Simulation summary

Q: What does transition-state theory on optB88-vdW//r2SCAN+rVV10 give for tetrakis(dimethylamido)hafnium adsorbed on a full inhibitor layer of butylphosphonic acid (bound by BuPO3H2 + OH* → PC4H10O3* + H2O; 1.4 per nm²), less one molecule per cell, on amorphous WO3 with 4.1 OH/nm² (model of the native oxide on W) (at a gas pressure of 10 Pa, in a 1.46 nm² simulation cell) (remark: not checked against measurements; one patch of a glass that a learned potential made; with estimated vibrations)?
A: The log10 of the equilibrium fractional coverage by the intact molecule at 250 °C, ignoring reactions is -4.6.

Task: estimate the transition-state theory on r2SCAN+rVV10 result for bis(ethylcyclopentadienyl)ruthenium adsorbed on clean Cu(110) surface (at a gas pressure of 10 Pa, in a 1.08 nm² simulation cell) (remark: crowded by its periodic images).
Answer: log10 of the equilibrium fractional coverage by the intact molecule at 250 °C, ignoring reactions -0.9

Q: What does transition-state theory on r2SCAN+rVV10 give for methoxo(methyl)bis(methylcyclopentadienyl)hafnium adsorbed on clean Pt(111) surface (at a gas pressure of 10 Pa, in a 1.07 nm² simulation cell) (remark: its electronic state is in doubt)?
A: The log10 of the equilibrium fractional coverage by the intact molecule at 250 °C, ignoring reactions is 0.0.

Q: What does transition-state theory on optB88-vdW//r2SCAN+rVV10 give for trichloro(cyclopentadienyl)hafnium adsorbed on a full inhibitor layer of aniline (bound by aniline → C6H6N* + ½ H2; 2.7 per nm²) on clean W(110) surface (at a gas pressure of 10 Pa, in a 1.48 nm² simulation cell) (remark: not checked against measurements; with estimated vibrations)?
A: The log10 of the equilibrium fractional coverage by the intact molecule at 250 °C, ignoring reactions is -6.5.

Q: What does transition-state theory on rev-vdW-DF2//r2SCAN+rVV10 give for RuO4 adsorbed on clean Rh(111) surface (at a gas pressure of 10 Pa, in a 0.99 nm² simulation cell) (remark: this method missed its lab check on desorption; a bond of the adsorbed molecule is much longer than in the gas; its electronic state is in doubt; r2SCAN+rVV10's magnetism here may be an artefact)?
A: The log10 of the equilibrium fractional coverage by the intact molecule at 250 °C, ignoring reactions is 0.0.

Q: What does transition-state theory on r2SCAN+rVV10 give for H2 adsorbed on amorphous Al2O3 surface with an OH density of 7.2 nm⁻² and chemisorbed O-Co(C5H5)* formed when cobaltocene reacts at O-H* and releases CpH (at a gas pressure of 10 Pa, in a 1.11 nm² simulation cell) (remark: not checked against measurements; includes a rearrangement of the surface; its electronic state is in doubt; one patch of a glass that a learned potential made; the precursor's own reaction is doubtful; the slab has a lower form)?
A: The log10 of the equilibrium fractional coverage by the intact molecule at 250 °C, ignoring reactions is -9.4.

Task: estimate the transition-state theory on optB88-vdW//r2SCAN+rVV10 result for tetrakis(dimethylamido)hafnium adsorbed on a full inhibitor layer of butylphosphonic acid (bound by BuPO3H2 → PC4H10O3* + ½ H2; 5.4 per nm²) on clean Co(0001) surface (at a gas pressure of 10 Pa, in a 1.47 nm² simulation cell) (remark: not checked against measurements; with estimated vibrations).
Answer: log10 of the equilibrium fractional coverage by the intact molecule at 250 °C, ignoring reactions -8.6

Q: What does transition-state theory on rev-vdW-DF2//r2SCAN+rVV10 give for H2 adsorbed on a full inhibitor layer of acetic acid (bound by AcOH + OH* → C2H3O2* + H2O; 4.1 per nm²) on amorphous MoO3 with 4.1 × 10¹⁴ OH/cm² (model of Mo native oxide) (at a gas pressure of 10 Pa, in a 1.46 nm² simulation cell) (remark: r2SCAN+rVV10 missed its lab check on layers' densities and losses; one patch of a glass that a learned potential made; the reference surface relaxed to a lower form)?
A: The log10 of the equilibrium fractional coverage by the intact molecule at 250 °C, ignoring reactions is -7.7.

Task: estimate the transition-state theory on r2SCAN+rVV10 result for tetrakis(dimethylamido)hafnium adsorbed on a full inhibitor layer of pinacolborane (bound by HBpin + H* → BC6H12O2* + H2; 3.3 per nm²), less one molecule per cell, on amorphous HfO2 with 6.7 OH per nm² (1.19 nm² cell, gas at 10 Pa) (remark: not checked against measurements; one patch of a glass that a learned potential made; with estimated vibrations).
Answer: log10 of the equilibrium fractional coverage by the intact molecule at 250 °C, ignoring reactions -7.2

Q: What does transition-state theory on r2SCAN+rVV10 give for bis(ethylcyclopentadienyl)ruthenium adsorbed on a full inhibitor layer of butanethiol (bound by BuSH → C4H9S* + ½ H2; 6.5 per nm²) on clean NiAl(110) surface (at a gas pressure of 10 Pa, in a 0.92 nm² simulation cell) (remark: not checked against measurements; crowded by its periodic images; with estimated vibrations)?
A: The log10 of the equilibrium fractional coverage by the intact molecule at 250 °C, ignoring reactions is -9.0.

Q: What does transition-state theory on optB88-vdW//r2SCAN+rVV10 give for bis(1-dimethylamino-2-propoxo)copper adsorbed on NH2/NH-terminated amorphous Si3N4 (4.3 NH2/nm², 4.3 NH/nm²) (at a gas pressure of 10 Pa, in a 2.33 nm² simulation cell) (remark: not checked against measurements; one patch of a glass that a learned potential made; the slab has a lower form)?
A: The log10 of the equilibrium fractional coverage by the intact molecule at 250 °C, ignoring reactions is -1.2.

Q: What does transition-state theory on rev-vdW-DF2//r2SCAN+rVV10 give for MoO2Cl2 adsorbed on a full inhibitor layer of isopropanol (bound by iPrOH → C3H7O* + ½ H2; 5.0 per nm²), less one molecule per cell, on bare TiN(100) (1.78 nm² cell, gas at 10 Pa) (remark: not checked against measurements; it binds more strongly between the inhibitors; with estimated vibrations)?
A: The log10 of the equilibrium fractional coverage by the intact molecule at 400 °C, ignoring reactions is -6.4.

Task: estimate the transition-state theory on optB88-vdW//r2SCAN+rVV10 result for H2 adsorbed on AlN(0001), with NH2 on three in four of the top Al atoms and NH3 on the rest, carrying the product of N-H* + RuCp2 → N-Ru(C5H5)* + CpH (at a gas pressure of 10 Pa, in a 1.00 nm² simulation cell) (remark: not checked against measurements; the polar slab has an unscreened field; the reference surface relaxed to a lower form).
Answer: log10 of the equilibrium fractional coverage by the intact molecule at 250 °C, ignoring reactions -7.3

Task: estimate the transition-state theory on optB88-vdW//r2SCAN+rVV10 result for bis(hexafluoroacetylacetonato)copper adsorbed on a full inhibitor layer of (dimethylamino)trimethylsilane (bound by SiMe3(NMe2) → SiC5H14N* + ½ H2; 1.9 per nm²) on clean Ru(0001) surface (at a gas pressure of 10 Pa, in a 1.57 nm² simulation cell) (remark: not checked against measurements; the adsorbed precursor is ionized, so this holds only at about one per cell; with estimated vibrations).
Answer: log10 of the equilibrium fractional coverage by the intact molecule at 250 °C, ignoring reactions -0.4

Q: What does transition-state theory on HSE06-D3(BJ)//r2SCAN+rVV10 give for MoO2Cl2 adsorbed on OH/H2O-terminated GaN(0001), with OH on 3/4 and H2O on 1/4 of the topmost Ga atoms (at a gas pressure of 10 Pa, in a 1.05 nm² simulation cell) (remark: not checked against measurements; includes a rearrangement of the surface; the polar slab has an unscreened field; the slab has a lower form)?
A: The log10 of the equilibrium fractional coverage by the intact molecule at 250 °C, ignoring reactions is -0.4.

Q: What does transition-state theory on r2SCAN+rVV10 give for bis(ethylcyclopentadienyl)ruthenium adsorbed on a full inhibitor layer of pyridine (bound by pyridine → pyridine*; 1.9 per nm²) on disordered RuO2 layer on Ru(0001), with 3.8 OH per nm² (a model of ruthenium's native oxide) (1.57 nm² cell, gas at 10 Pa) (remark: not checked against measurements; one patch of a glass that a learned potential made; the reference layer relaxed to a lower form; with estimated vibrations)?
A: The log10 of the equilibrium fractional coverage by the intact molecule at 250 °C, ignoring reactions is -4.0.

Q: What does transition-state theory on optB88-vdW//r2SCAN+rVV10 give for MoO2Cl2 adsorbed on a full inhibitor layer of (dimethylamino)dimethyl(3,3,3-trifluoropropyl)silane (bound by SiMe2(C2H4CF3)(NMe2) + H* → SiC5H10F3* + C2H7N; 2.1 per nm²) on amorphous SiO2 with 4.1 OH/nm² (at a gas pressure of 10 Pa, in a 1.45 nm² simulation cell) (remark: not checked against measurements; one patch of a glass that a learned potential made; the slab has a lower form; with estimated vibrations)?
A: The log10 of the equilibrium fractional coverage by the intact molecule at 400 °C, ignoring reactions is -8.4.

Q: What does transition-state theory on HSE06-D3(BJ)//r2SCAN+rVV10 give for MoCl5 adsorbed on Si(100)-(2×1), with one NH2 and one H on each dimer, and every NH2 on the same side of the row (1.18 nm² cell, gas at 10 Pa) (remark: not checked against measurements; includes a rearrangement of the surface; the adsorbed molecule has a nearly broken bond)?
A: The log10 of the equilibrium fractional coverage by the intact molecule at 250 °C, ignoring reactions is 0.0.

Task: estimate the transition-state theory on optB88-vdW//r2SCAN+rVV10 result for MoF6 adsorbed on a full inhibitor layer of 3-hexyne (bound by hexyne → C6H9* + ½ H2; 3.3 per nm²) on clean Mo(110) surface (at a gas pressure of 10 Pa, in a 1.54 nm² simulation cell) (remark: not checked against measurements; it binds more strongly between the inhibitors; the adsorbed precursor is ionized, so this holds only at about one per cell; with estimated vibrations).
Answer: log10 of the equilibrium fractional coverage by the intact molecule at 400 °C, ignoring reactions -1.6

Q: What does transition-state theory on HSE06-D3(BJ)//r2SCAN+rVV10 give for H2 adsorbed on Cu2O(100) with 5.6 bridging OH per nm² (a model of copper's native oxide), carrying the product of O-H* + Ru(acac)2(CO)2 → O-Ru(acac)(CO)2* + Hacac (at a gas pressure of 10 Pa, in a 1.43 nm² simulation cell) (remark: not checked against measurements; the precursor's own reaction is doubtful; the reference surface relaxed to a lower form)?
A: The log10 of the equilibrium fractional coverage by the intact molecule at 250 °C, ignoring reactions is -2.1.

Task: estimate the transition-state theory on rev-vdW-DF2//r2SCAN+rVV10 result for tricarbonyl(2,3-dimethylbutadiene)ruthenium adsorbed on 4H-SiC(0001) surface with each outermost Si atom capped by a single H (at a gas pressure of 10 Pa, in a 0.98 nm² simulation cell) (remark: not checked against measurements; on the hexagonally stacked one of this polytype's two terraces).
Answer: log10 of the equilibrium fractional coverage by the intact molecule at 250 °C, ignoring reactions -10.4

Q: What does transition-state theory on optB88-vdW//r2SCAN+rVV10 give for HfCl4 adsorbed on a full inhibitor layer of (dimethylamino)trimethylsilane (bound by SiMe3(NMe2) + H* → SiC3H9* + C2H7N; 2.8 per nm²), less one molecule per cell, on w-CoO(0001) with a bridging OH density of 5.7 × 10¹⁴ cm⁻² (Co native oxide model) (at a gas pressure of 10 Pa, in a 1.40 nm² simulation cell) (remark: not checked against measurements; this method nearly closes the oxide's gap; with estimated vibrations)?
A: The log10 of the equilibrium fractional coverage by the intact molecule at 250 °C, ignoring reactions is 0.0.